DFT results

compound	symmetry	system	functional	remark	result
tetragonal Cr8Co	I4/mmm, no. 139	(001) in-plane biaxial strain of +1.5%	MEAM (force field)	-	energy relative to the unstrained cell 5.295 meV/atom; mean in-plane stress, positive in tension 4.692 GPa
D024 TiPt3	P6_3/mmc, no. 194	(0001) in-plane biaxial strain of -2%	PET-OMAD-S (machine-learned potential)	-	energy relative to the unstrained cell 17.88 meV/atom; mean in-plane stress, positive in tension -10.08 GPa
trigonal Sn2As2Te5	P-3m1, no. 164	(0001) plane strained biaxially by -1.5%, remaining dimensions unchanged	rev-vdW-DF2	-	energy relative to the unstrained cell 4.737 meV/atom; mean in-plane stress, positive in tension -1.736 GPa
tetragonal barium fluoride (BaF2)	P4/nmm, no. 129	-1% uniaxial deformation along [110]	PBEsol	-	energy relative to the unstrained cell 0.227 meV/atom; uniaxial stress, positive in tension -0.418 GPa
vacancy-ordered double perovskite Rb2SeBr6	Fm-3m	-2.4% uniaxial strain along [111]	PBEsol	-	energy relative to the unstrained cell 1.435 meV/atom; uniaxial stress, positive in tension -0.589 GPa
tetragonal Rb2SBr4	I4/mmm, no. 139	+1.5% [100]/[001] shear strain	rMS-RPBEl	-	energy relative to the unstrained cell 0.081 meV/atom; shear stress 0.037 GPa
monoclinic yttrium disilicate (Y2Si2O7)	P2_1/m, no. 11	(001) in-plane biaxial strain of -1%	PET-OMat-S+D3(BJ) (machine-learned potential)	-	energy relative to the unstrained cell 1.841 meV/atom; mean in-plane stress, positive in tension -2.289 GPa
orthorhombic TiAu4	Pnma, no. 62	(001) plane strained biaxially by +1.5%, remaining dimensions unchanged	r2SCAN	doubtful	energy relative to the unstrained cell 7.873 meV/atom
rhombohedral Sn2Ge2Si3	R3m, no. 160	(0001) in-plane biaxial strain of -1.6%	SevenNet-l3i5 (machine-learned potential)	-	energy relative to the unstrained cell 4.863 meV/atom; mean in-plane stress, positive in tension -1.963 GPa
monoclinic cesium uranyl chloride (Cs2UO2Cl4)	C2/m, no. 12	(010) in-plane biaxial strain of +3%	r2SCAN	-	energy relative to the unstrained cell 4.080 meV/atom; mean in-plane stress, positive in tension 0.708 GPa
In5AlN3As3	P3m1	+3% shear strain between [0001] and [11-20]	PET-OMat-S (machine-learned potential)	-	energy relative to the unstrained cell 1.199 meV/atom; shear stress 0.663 GPa
Ga4TeSe3	P63mc	+1% uniaxial strain along [1-100]	PET-OMAD-S+D3(BJ) (machine-learned potential)	-	energy relative to the unstrained cell 0.585 meV/atom; uniaxial stress, positive in tension 0.774 GPa
orthorhombic Ba2AuN	Cmcm, no. 63	(001) in-plane biaxial strain of +1%	PBEsol	-	energy relative to the unstrained cell 0.808 meV/atom; mean in-plane stress, positive in tension 0.584 GPa
orthorhombic YRuIr	Imma, no. 74	(001) plane strained biaxially by -3.6%, remaining dimensions unchanged	PET-MAD-S 1.6 (machine-learned potential)	-	energy relative to the unstrained cell 57.30 meV/atom; mean in-plane stress, positive in tension -15.85 GPa
rhombohedral Ba3Sc4O9	R-3, no. 148	(0001) in-plane biaxial strain of -1%	PBEsol	doubtful: the cell's symmetry or starting geometry may have kept it from a lower structure	energy relative to the unstrained cell 3.009 meV/atom
tetragonal ordered NiZr0.625Ti0.375	I4/mmm, no. 139	+0.75% [100]/[001] shear strain	EAM (force field)	-	energy relative to the unstrained cell 0.223 meV/atom; shear stress 0.635 GPa
rhombohedral zinc indium selenide (ZnIn2Se4)	R3m, no. 160	(0001) plane strained biaxially by +3%, remaining dimensions unchanged	rev-vdW-DF2	-	energy relative to the unstrained cell 15.22 meV/atom; mean in-plane stress, positive in tension 2.931 GPa
trigonal ordered GaSe0.625S0.375	P3m1, no. 156	(0001) in-plane biaxial strain of +2%	PET-MAD-S 1.6+D3(BJ) (machine-learned potential)	-	energy relative to the unstrained cell 7.224 meV/atom; mean in-plane stress, positive in tension 2.389 GPa
monoclinic Pt3SSe3Te2	Cm, no. 8	(001) in-plane biaxial strain of -1%	PET-OMat-S (machine-learned potential)	doubtful: it relaxed to a cell whose proportions differ from the given one's by over 8%	energy relative to the unstrained cell 1.962 meV/atom; mean in-plane stress, positive in tension -1.328 GPa
monoclinic ordered Cd0.75Hg0.25Se	Pm, no. 6	(100) in-plane biaxial strain of -1.2%	PET-MAD-S 1.6 (machine-learned potential)	-	energy relative to the unstrained cell 2.102 meV/atom; mean in-plane stress, positive in tension -0.962 GPa
In3GaAl6As6Sb4	C2	+2% uniaxial strain along [100], other dimensions held	PET-OMAD-S (machine-learned potential)	-	energy relative to the unstrained cell 2.686 meV/atom; uniaxial stress, positive in tension 1.591 GPa
trigonal PbHg3SSe3	P3m1, no. 156	(0001) plane strained biaxially by -4.5%, remaining dimensions unchanged	PBEsol	-	energy relative to the unstrained cell 42.01 meV/atom; mean in-plane stress, positive in tension -5.366 GPa
tetragonal ZrNbSi2Bi2	P4mm, no. 99	+1.2% uniaxial deformation along [001]	r2SCAN	-	energy relative to the unstrained cell 1.063 meV/atom; uniaxial stress, positive in tension 1.444 GPa
tetragonal C4H8I4Sn	P-42_1c, no. 114	(110) plane strained biaxially by +1.5%, remaining dimensions unchanged	MACE-MPA-0+D3(BJ) (machine-learned potential)	doubtful: it relaxed to a cell whose proportions differ from the given one's by over 8%	energy relative to the unstrained cell 0.851 meV/atom; mean in-plane stress, positive in tension 0.465 GPa
chalcopyrite silver aluminum selenide	I-42d, no. 122	ε = +1% along [001], all other strain components zero	MACE-MPA-0 (machine-learned potential)	-	energy relative to the unstrained cell 0.441 meV/atom; uniaxial stress, positive in tension 0.558 GPa
tetragonal CZTSe (Cu2ZnSnSe4)	I-42m, no. 121	+4.5% [110]/[001] shear strain	SG4	-	energy relative to the unstrained cell 4.756 meV/atom; shear stress 1.502 GPa
tetragonal Nb5CrMn4	P4/mmm, no. 123	(001) plane strained biaxially by -4.5%, remaining dimensions unchanged	PET-OMat-S (machine-learned potential)	-	energy relative to the unstrained cell 102.8 meV/atom; mean in-plane stress, positive in tension -27.91 GPa
rock-salt GaTe	Fm-3m	+0.5% uniaxial strain along [110]	PET-OMat-S (machine-learned potential)	-	energy relative to the unstrained cell 0.047 meV/atom; uniaxial stress, positive in tension 0.136 GPa
Ruddlesden-Popper strontium orthotitanate	-	+4.5% [110]/[001] shear strain	PET-OMat-S+D3(BJ) (machine-learned potential)	-	energy relative to the unstrained cell 6.191 meV/atom; shear stress 3.154 GPa
trigonal In2Sn7	P-31m, no. 162	(0001) in-plane biaxial strain of +1%	PET-OMAD-S (machine-learned potential)	-	energy relative to the unstrained cell 0.965 meV/atom; mean in-plane stress, positive in tension 0.582 GPa
tetragonal Pd2CuGa	P4/mmm, no. 123	(001) in-plane biaxial strain of -0.8%	PET-OMat-S (machine-learned potential)	-	energy relative to the unstrained cell 0.864 meV/atom; mean in-plane stress, positive in tension -1.194 GPa
Au2Ag3	Immm	+3.6% shear strain between [010] and [100]	EAM (force field)	-	energy relative to the unstrained cell 3.401 meV/atom; shear stress 1.805 GPa